GGA-PBEsol predicts that ScLuS2 [P4/mmm, No. 123] (remark: doubtful: it includes the strain energy of another functional's geometry) has an energy of mixing from ScS and LuS in the Fm-3m structure of 6.472 meV/atom.